Simulation summary

monoclinic O₂Zr, potassium on the zirconium site, in the growth that favours it most, with chemical potentials relative to the elements of -2.17 eV for K and -9.04 eV for Zr by r2SCAN with HSE06 band edges (remark: not checked against measurements) => formation energy at the VBM for charge state +1 4.58 eV
tetragonal BaO₃Ti (space group P4mm, tetragonal), lanthanum on the titanium site, in the growth that favours it most, with chemical potentials relative to the elements of -7.53 eV for La and -8.88 eV for Ti by r2SCAN with HSE06 band edges (remark: the perfect host is probably unstable at 0 K; not checked against measurements) => formation energy at the VBM for charge state +1 2.09 eV
rhombohedral FOY (space group R3̄m, rhombohedral), carbon interstitial, in the growth that favours it most, with chemical potentials relative to the elements of 0 eV for C by r2SCAN with HSE06 band edges (remark: a lower state may be missing; an unsure finite-size correction; not checked against measurements) => formation energy at the VBM for charge state -4 25.76 eV
ordered Ga₀.₅Al₀.₅Sb (space group P4̄m2, tetragonal), niobium on the aluminum site, an ordered alloy, in the growth that favours it most, with chemical potentials relative to the elements of -0.81 eV for Nb and -0.37 eV for Al by r2SCAN+rVV10 with HSE06 band edges (remark: not checked against measurements) => formation energy at the VBM for charge state +1 2.50 eV, formation energy at the VBM for charge state 0 2.60 eV, formation energy at the VBM for charge state -2 5.75 eV, formation energy at the VBM for charge state -3 6.88 eV, formation energy ΔE_f with the Fermi level at the center of the bandgap 2.60 eV
monoclinic As₂Se₃, barium on the arsenic site, on the 4e site with 3 Se neighbours at a mean 2.42 Å, in the growth that favours it most, with chemical potentials relative to the elements of -5.14 eV for Ba and -0.34 eV for As by r2SCAN+rVV10 with HSE06 band edges (remark: not checked against measurements) => formation energy at the VBM for charge state +1 0.77 eV, formation energy at the VBM for charge state 0 1.89 eV, formation energy at the VBM for charge state -1 2.45 eV, formation energy ΔE_f with the Fermi level at the center of the bandgap 1.46 eV
rhombohedral Sb2Te3 (space group R-3m), Pt on Sb's site, in the growth that favours it most, with chemical potentials relative to the elements of -1.14 eV for Pt and -0.23 eV for Sb by r2SCAN+rVV10 with HSE06 band edges (remark: an unsure finite-size correction; not checked against measurements) => formation energy at the VBM for charge state +1 1.07 eV
ordered AlSb₀.₁₂₅As₀.₈₇₅ (space group F4̄3m, cubic), iodine on the antimony site, an ordered alloy, in the growth that favours it most, with chemical potentials relative to the elements of -1.06 eV for I and -0.54 eV for Sb by r2SCAN with HSE06 band edges (remark: not checked against measurements) => formation energy at the VBM for charge state +2 -0.23 eV, formation energy at the VBM for charge state +1 1.21 eV, formation energy at the VBM for charge state 0 2.50 eV, formation energy ΔE_f with the Fermi level at the center of the bandgap 1.42 eV
hafnon (HfO₄Si), manganese interstitial, in the growth that favours it most, with chemical potentials relative to the elements of -0.03 eV for Mn by r2SCAN with HSE06 band edges (remark: a lower state may be missing; not checked against measurements) => formation energy at the VBM for charge state +2 -4.14 eV, formation energy at the VBM for charge state +1 0.01 eV, formation energy at the VBM for charge state 0 5.58 eV, formation energy at the VBM for charge state -1 11.33 eV, formation energy at the VBM for charge state -2 17.28 eV, formation energy at the VBM for charge state -3 23.43 eV
galena (PbS) (space group Fm3̄m, cubic), silicon interstitial, in the growth that favours it most, with chemical potentials relative to the elements of 0 eV for Si by r2SCAN+rVV10 with HSE06 band edges + a hydrogenic model with r2SCAN's band mass (remark: a lower state may be missing; not checked against measurements) => formation energy at the VBM for charge state +1 1.62 eV, formation energy at the VBM for charge state 0 2.42 eV
Al₇BN₈ (space group Cm, monoclinic), ruthenium interstitial, an ordered alloy, in the growth that favours it most, with chemical potentials relative to the elements of 0 eV for Ru by r2SCAN with HSE06 band edges (remark: a lower state may be missing; the defect may not keep this charge in a larger cell; an unsure finite-size correction; not checked against measurements) => formation energy at the VBM for charge state +5 -0.64 eV
CuAu-ordered Ga₀.₅Al₀.₅As (space group P4̄m2, tetragonal), strontium on the aluminum site, an ordered alloy, in the growth that favours it most, with chemical potentials relative to the elements of -2.57 eV for Sr and -1.14 eV for Al by r2SCAN with HSE06 band edges (remark: not converged with the cell's size; not checked against measurements) => formation energy at the VBM for charge state +1 3.14 eV, formation energy at the VBM for charge state 0 2.99 eV, formation energy at the VBM for charge state -1 3.70 eV, formation energy ΔE_f with the Fermi level at the center of the bandgap 2.78 eV
ordered Mg₀.₇₅Cd₀.₂₅Te (space group P4̄3m, cubic), oxygen interstitial, an ordered alloy, in the growth that favours it most, with chemical potentials relative to the elements of -4.09 eV for O by r2SCAN+rVV10 with HSE06 band edges (remark: a lower state may be missing; not checked against measurements) => formation energy at the VBM for charge state +1 2.59 eV, formation energy at the VBM for charge state 0 2.87 eV, formation energy at the VBM for charge state -2 5.52 eV, formation energy ΔE_f with the Fermi level at the center of the bandgap 2.76 eV
ordered Ga₀.₈₇₅Al₀.₁₂₅As (space group F4̄3m, cubic), tantalum on the aluminum site, an ordered alloy, in the growth that favours it most, with chemical potentials relative to the elements of -0.51 eV for Ta and -0.49 eV for Al by r2SCAN with HSE06 band edges (remark: the defect may not keep this charge in a larger cell; not checked against measurements) => formation energy at the VBM for charge state -1 4.53 eV
cubic SZn, phosphorus interstitial, in the growth that favours it most, with chemical potentials relative to the elements of 0 eV for P by r2SCAN with HSE06 band edges (remark: a lower state may be missing; not checked against measurements) => formation energy at the VBM for charge state +2 1.85 eV, formation energy at the VBM for charge state +1 2.46 eV, formation energy at the VBM for charge state 0 3.85 eV, formation energy at the VBM for charge state -1 5.96 eV, formation energy at the VBM for charge state -2 10.03 eV, formation energy ΔE_f with the Fermi level at the center of the bandgap 3.85 eV
stibnite S₃Sb₂, niobium on the antimony site, on the 4c site with 5 S neighbours at a mean 2.70 Å, in the growth that favours it most, with chemical potentials relative to the elements of -2.69 eV for Nb and 0 eV for Sb by r2SCAN+rVV10 with HSE06 band edges (remark: not checked against measurements) => formation energy at the VBM for charge state -4 7.69 eV, formation energy ΔE_f with the Fermi level at the center of the bandgap 1.08 eV
ordered Mg₀.₁₂₅Zn₀.₈₇₅Se (space group F4̄3m, cubic), indium on the magnesium site, an ordered alloy, in the growth that favours it most, with chemical potentials relative to the elements of 0 eV for In and -1.58 eV for Mg by r2SCAN with HSE06 band edges (remark: not checked against measurements) => formation energy at the VBM for charge state +1 -1.35 eV, formation energy at the VBM for charge state -1 4.11 eV, formation energy ΔE_f with the Fermi level at the center of the bandgap -0.11 eV